Computed values

ordered Cd0.75Hg0.25Se [Cm]
functional: DFT (r2SCAN)
cell volume per atom: 29.0 Å^3/atom

ordered Zr0.5Ti0.5Si0.5Ge0.5 [Pm]
functional: DFT (PBEsol)
cell volume per atom: 16.5 Å^3/atom

SiGe8C [Cm]
functional: GFN1-xTB (tight binding)
cell volume per atom: 21.8 Å^3/atom

Ta2NbSi2 [P4/mbm]
functional: DFT (PBEsol)
cell volume per atom: 15.5 Å^3/atom

BeZnCuGaS4 [I-4]
functional: hybrid DFT (HSE06)
cell volume per atom: 17.9 Å^3/atom

NbMo2Al12 [Cm]
functional: DFT (PBEsol)
cell volume per atom: 16.1 Å^3/atom

LaCuGa [P-62m]
functional: DFT (PBEsol)
cell volume per atom: 19.9 Å^3/atom

ordered PtTe1.5Se0.5 [Pmc2_1]
functional: DFT (PBEsol)
cell volume per atom: 23.3 Å^3/atom